Calculated properties

r²SCAN+rVV10 run on orthorhombic perovskite CaTiO3, partner: Ag(111), face: (0 1 0) finished: adhesion energy per unit area on Ag(111) calculated with r2SCAN+rVV10 = 0.80 J m-2, adhesion-to-cohesion ratio for contact with silver (111) at the r²SCAN-rVV10 level = 0.34
r²SCAN+rVV10 with HSE06 band edges run on CF/PbBi2Te4 bilayer (remark: this method failed a lab check: barrier for holes) finished: band offset VBM(bottom layer) − VBM(top layer) = 3.32 eV